Computed values

[HSE] Sr₃CuSb₂O₉ in C2/m, monoclinic: maximum magnitude of the atomic-sphere moment μ(Cu) = 0.78 Bohr magnetons
[r²SCAN] Fe₃Pd₄Cu₂ intermetallic in C2/m, monoclinic: magnetization = 1.04 T, P(EF) = -48 %
[r²SCAN] BaY₂Ag₃ intermetallic in P4/mmm, tetragonal: average Bader volume of Ba = 29.2 Å^3, average Bader volume of Y = 17.4 Å^3, average Bader volume of Ag = 31.9 Å^3
[r²SCAN] Ni3InSn5 in C2/m: average Bader volume of Ni = 15.5 Å^3, average Bader volume of In = 23.2 Å^3, average Bader volume of Sn = 25.3 Å^3
[r2SCAN+rVV10] cesium arsenide Cs₂As₃ in Fmmm, orthorhombic: DOS effective mass md* of the conduction band = 1.3 mₑ, conduction-band effective DOS at 300 K = 3.7e+19 cm⁻³, energy distance from the lowest conduction band to the next = 0.21 eV, hole effective mass = 0.71 mₑ, effective hole mass for density of states calculations = 0.77 mₑ, valence-band effective DOS at 300 K = 1.7e+19 cm⁻³
[r²SCAN] LaPtAlN in P4/nmm: Re(ε) at 633 nm = 1.6, imaginary part of the dielectric function at 633 nm = 4.7
[r²SCAN] NiPdCuAl intermetallic in F4̄3m, cubic: Al 3p PDOS per atom integrated over occupied states = 2.4, centroid of the occupied Al 3p PDOS (EF = 0) = -4.02 eV
[r2SCAN+rVV10] MgTe in P4/nmm: energy spacing of the two uppermost valence bands = 0.30 eV
[r2SCAN+rVV10] RbTlHfBr6 in P-31c: mean atomic volume = 37.7 Å³/atom
[r2SCAN+rVV10] BaPdScSe3 in P21/m: formation energy per atom = -1.66 eV/atom
[r²SCAN] V₂RhIr₃ intermetallic in Cmmm, orthorhombic: reflectivity for light of wavelength 450 nm = 69 %, reflectivity for light of wavelength 550 nm = 67 %, reflectivity for light of wavelength 633 nm = 67 %, reflectivity for light of wavelength 650 nm = 66 %
[r²SCAN] hafnium cobalt phosphide HfCo₄P₂ in P4₂/mnm, tetragonal: net magnetic moment μ = 0.00 μB/atom